Simulation summary

[GGA-PBEsol] Sc4TiSb5, (001) film, about 14 Å thick ({100} on the underlying cubic axes), with La for the outermost Sc: calculated bandgap = 0.00 eV
[HSE12s] Ga2Al2N3P [R3m]: electronic DOS in a window of about ±0.4 eV centered on the Fermi energy = 0.061 states/eV per atom
[r²SCAN] Hf2Co3Ge(10-10) slab [P63/mmc], 4.3 Å thin film: electronic DOS in a window of about ±0.2 eV centered on the Fermi energy = 1.086 states/eV per atom
[r²SCAN] Mg5S3Te2 [Immm]: hole eff. mass (directional harmonic avg.) = 0.404 m0